compound, case, method, remark, Hirshfeld charge of the carbon centre [e], Hirshfeld partial charge on each Me ligand [e]
gaseous CMe2, name: dimethylcarbon, ωB97X-D3(BJ), a ground state's spin is unsure, -0.11, 0.05